Calculated properties

Crystal & Symmetry & Method & Result \\
\hline
AgFe$_4$Ta & F$\bar{4}$3m, no. 216 & r2SCAN & plasma frequency ω$_p$ 3.62 eV; rms electron group velocity at E$_F$ 2.30 ×10⁵ m/s; electrical resistivity times electron MFP 11.3 ×10⁻¹⁶ Ω m²; current spin polarisation P 35 % \\
Co$_2$Ca$_3$O$_7$ & Cmc2$_1$, no. 36 & r2SCAN+U & first-neighbor distance r(Co–O) 1.86 angstrom; first-neighbor distance r(Ca–O) 2.24 angstrom \\
SnV2O7 & Pa-3 & r2SCAN + SOC & valence-band spin-orbit splitting Δ$_{SO}$ 0.006 eV; spin-orbit-induced spin splitting in the valence band 0.00 meV; VB spin-splitting coefficient α 0.00 eV Å; conduction-band split-off energy 0.012 eV; conduction-band spin splitting Δ$_c$ 0.00 meV \\
BiAu$_2$Sb$_2$ & R$\bar{3}$m, no. 166 & r2SCAN+rVV10 & average net Bader charge per Au atom -0.67 e; average net Bader charge per Bi atom 0.61 e; average net Bader charge per Sb atom 0.37 e \\
SnK$_2$SeS & P2$_1$/m, no. 11 & r2SCAN+rVV10 & first-neighbor distance r(Sn–S) 2.47 angstrom; first-neighbor distance r(Sn–Se) 2.71 angstrom; first-neighbor distance r(K–S) 3.03 angstrom \\
C6H6ClN & Pnma & r2SCAN+rVV10 & formation energy -0.1 eV per atom \\
W$_2$MnLa$_2$Ra$_2$O$_{12}$ & R$\bar{3}$m, no. 166 & r2SCAN+U & conduction-band effective mass parallel to the ab plane 2.0 mₑ; effective mass of electrons along the crystallographic c axis 5.9 mₑ \\
AuSb$_2$F$_{12}$ & P$\bar{1}$, no. 2 & r2SCAN+rVV10 & rate of change of the band gap with pressure 4.6 meV/GPa; calculated slope of E$_g$ versus the natural logarithm of volume -0.09 eV; calculated volume deformation potential of the minimum direct band gap -0.02 eV; log-log slope of magnetic moment versus volume -0.02; bulk modulus under hydrostatic loading 19.4 GPa \\
K$_8$As$_2$Se & Immm, no. 71 & r2SCAN+rVV10 & electron mass parallel to the a-axis 0.21 mₑ; effective mass of electrons along the crystallographic c axis 0.22 mₑ; b-axis electron effective mass 0.23 mₑ \\
V$_2$NaO$_4$ & Pmmn, no. 59 & r2SCAN+U shifted to the HSE06 gap & calculated optical absorption onset relative to E$_g$ 0.04 eV; direct-transition absorption onset at α = 10 × 10⁴ cm⁻¹ 1.88 eV; linear absorption coefficient (direct transitions, 589 nm) 21 per μm; photovoltaic efficiency limit of a 0.5 μm film from direct optical transitions 31.1 % \\
MoCrO$_4$ & Cmmm, no. 65 & r2SCAN+U & average net Bader charge per Cr atom 1.94 e; average net Bader charge per Mo atom 2.68 e; average net Bader charge per O atom -1.16 e \\
IrNbB$_3$ & Cmcm, no. 63 & r2SCAN & elastic constant C$_{44}$ 167 GPa; elastic constant C$_{55}$ 160 GPa; elastic constant C$_{66}$ 162 GPa \\